DFT results

Crystal, Space group, System, Method, Remark, Density of states within about 0.2 eV of the Fermi level [states/eV per atom]
tetragonal Ir2LaB2C (100) surface, No. 139, 5.8 Å film, DFT-PBEsol, -, 0.418
monoclinic Cu4BaP2 (110) surface, No. 12, 3.8 Å film, DFT-HSE06, -, 0.132
BiAu, -, "(10-10)-cut slab, about 12 Å thick, with Pb for the outermost Bi", DFT-r2SCAN, -, 0.286
ZrAgAl, I4mm, "(100) surface, 10.6 Å film", DFT (LDA), -, 0.776
tetragonal CrMoW (100) surface, No. 129, 4.6 Å film, DFT-r2SCAN, doubtful, 1.012
tetragonal Ni4Cr (101) surface, No. 87, 8.7 Å film, r²SCAN+rVV10, -, 1.382
YScSe2, R3m, "(11-20) surface, 5.7 Å film", DFT-PBEsol, -, 0.668
tetragonal W2Nb5 (100) surface, No. 139, 8.0 Å film, DFT-r2SCAN, -, 0.918
orthorhombic RhMgSi2 (010) surface, No. 63, 8.9 Å film, DFT-r2SCAN, -, 0.309
tetragonal ordered W0.625Mo0.375 (110) surface, No. 123, 4.4 Å film, DFT-PBEsol, doubtful, 0.851
rhombohedral ZnAg2La (11-20) surface, No. 166, 9.1 Å film, r²SCAN+SOC, -, 0.736
rhombohedral Cu6Ag, No. 148, -, TM, -, 0.312